thermal ALD of Ir on Ir(111) using sequential pulses of Ir(hfac)(CO)$_{2}$, CH$_{3}$CH$_{2}$I and H$_{2}$, doses: 10 Pa for 2 s then 100 Pa for 10 s then 100 Pa for 10 s, with 5 s purges, hfac: hexafluoroacetylacetonate
functional: a mean-field microkinetic model on optB88-vdW//rev-vdW-DF2 (worse than guessing on published processes)
remark: this model missed its lab check; the model has no sink for the precursor's carbon, so any that stays limits growth; self-limited growth, with solid C favoured
net Ir gain per ALD cycle at a substrate temperature of 200 °C: 0.59 atoms/nm²
net Ir gain per ALD cycle at a substrate temperature of 300 °C: 2.1 atoms/nm²
net Ir gain per ALD cycle at a substrate temperature of 400 °C: 2.3 atoms/nm²